First-principles data

Compound & Space group & System & Method & Remark & Result \\
\hline
monoclinic HfO$_{2}$ & - & Sr–H complex ($\mathrm{Sr_{Hf}}$–$\mathrm{H_{i}}$), charge 0, spin 1/2, about C1 symmetry, nucleus: Hf with 7 O at 2.02 to 2.44 Å, 2.03 Å from the atom with the most spin & PBEsol on HSE06 geometries & this charge is never the stable one & integrated spin magnetization in the atom's Voronoi volume -0.010 electrons \\
4H-SiC & - & Al–Sc complex ($\mathrm{Al_{Si}}$–$\mathrm{Sc_{Si}}$), 4H polytype, charge -1, spin 1/2, on the hexagonal site of Si and the quasi-cubic site of Si, about Cs symmetry, nucleus: Si with 4 C at 1.83 to 1.88 Å, 1.83 Å from the atom with the most spin, mean of 2 alike & PBEsol on HSE06 geometries & - & integrated spin magnetization in the atom's Voronoi volume 0.007 electrons \\
zinc-blende SiGe & F-43m & interstitial vanadium (V, which isn't a vacancy), an ordered alloy, charge +2, spin 3/2, about Td symmetry, nucleus: V with 4 Si at 2.51 Å and 6 Ge at 2.81 to 2.82 Å, part of the defect and with the most spin & r²SCAN on HSE06 geometries & - & integrated spin magnetization in the atom's Voronoi volume 2.324 electrons \\
hafnon (HfSiO$_{4}$) & - & Ti–Y complex ($\mathrm{Ti_{Hf}}$–$\mathrm{Y_{Hf}}$), charge 0, spin 1/2, about C1 symmetry, nucleus: Hf with 8 O at 2.08 to 2.69 Å, 4.74 Å from the atom with the most spin & DD-PBE0 on HSE06 geometries & - & integrated spin magnetization in the atom's Voronoi volume 0.001 electrons \\
rutile SnO$_{2}$ & - & substitutional Tc on the Sn site ($\mathrm{Tc_{Sn}}$), charge 0, spin 3/2, about D2h symmetry, nucleus: Sn with 6 O at 2.06 to 2.07 Å, 3.71 Å from the atom with the most spin, mean of 4 alike, the higher in isotropic coupling's size of 2 such & DD-PBE0 on HSE06 geometries & - & integrated spin magnetization in the atom's Voronoi volume 0.003 electrons \\
A-type La$_{2}$O$_{3}$ & - & Al–vacancy complex ($\mathrm{Al_{La}}$–$\mathrm{V_{O}}$), charge -2, spin 1, on the O site with 4 La at a mean 2.39 Å, about C1 symmetry, nucleus: La with 6 O at 2.38 to 2.84 Å, with the most spin & HSE06 hybrid DFT & the ground state is unsure; probably depends on the cell's size & integrated spin magnetization in the atom's Voronoi volume 0.178 electrons; s-orbital spin population in the atom's PAW sphere 0.002 electrons; PAW-sphere p spin population of the atom 0.008 electrons; d-orbital spin population in the atom's PAW sphere 0.059 electrons; atomic f spin population ρ$_{f}$ (PAW sphere) 0.012 electrons \\
diamond-cubic Ge & Fd-3m & Bi on Ge's site next to a vacancy of Ge, at the measured lattice, charge 0, spin 1/2, about Cs symmetry, nucleus: Ge with 3 Ge at 2.44 to 2.45 Å and 1 Bi at 2.76 Å, 4.58 Å from the atom with the most spin, mean of 2 alike & PBEsol on HSE06 geometries & probably depends on the cell's size; sensitive to the k-mesh & integrated spin magnetization in the atom's Voronoi volume 0.025 electrons \\
cubic Y$_{2}$O$_{3}$ & No. 206 & Hf–H complex ($\mathrm{Hf_{Y}}$–$\mathrm{H_{i}}$), charge -1, spin 1/2, on the Y site with 6 O at a mean 2.28 Å, about C1 symmetry, nucleus: Hf with 6 O at 2.06 to 2.14 Å, part of the defect, 3.52 Å from the atom with the most spin & HSE06 hybrid DFT & - & integrated spin magnetization in the atom's Voronoi volume 0.004 electrons; d-orbital spin population in the atom's PAW sphere 0.003 electrons \\
HfZrO4 & Pc & Al on Zr's site next to La on Zr's site, polar orthorhombic phase, Hf and Zr in alternate (001) planes, charge -1, spin 1/2, about C1 symmetry, nucleus: Hf with 7 O at 2.05 to 2.21 Å, 2.21 Å from the atom with the most spin & HSE06 hybrid DFT & this charge is never the stable one & integrated spin magnetization in the atom's Voronoi volume -0.013 electrons; s-orbital spin population in the atom's PAW sphere -0.001 electrons; PAW-sphere p spin population of the atom -0.001 electrons; d-orbital spin population in the atom's PAW sphere -0.013 electrons \\
monoclinic ZrO$_{2}$ & - & Nb–vacancy complex ($\mathrm{Nb_{Zr}}$–$\mathrm{V_{O}}$), charge -2, spin 1/2, on the O site with 4 Zr at a mean 2.21 Å, about C1 symmetry, nucleus: Zr with 7 O at 2.05 to 2.28 Å, 3.47 Å from the atom with the most spin & DD-PBE0 on HSE06 geometries & - & integrated spin magnetization in the atom's Voronoi volume 0.002 electrons \\
zinc-blende InP & F-43m & Si on P's site, charge 0, spin 1/2, about Cs symmetry, nucleus: Si with 4 In at 2.55 to 2.65 Å, part of the defect and with the most spin & r²SCAN on HSE06 geometries & sensitive to the k-mesh & integrated spin magnetization in the atom's Voronoi volume 0.213 electrons \\
cubic GaP & - & Mg–Mg complex ($\mathrm{Mg_{Ga}}$–$\mathrm{Mg_{Ga}}$), charge -1, spin 1/2, about C2v symmetry, nucleus: P with 4 Ga at 2.36 to 2.37 Å, 7.71 Å from the atom with the most spin, mean of 2 alike & DD-PBE0 on HSE06 geometries & probably depends on the cell's size & integrated spin magnetization in the atom's Voronoi volume 0.025 electrons \\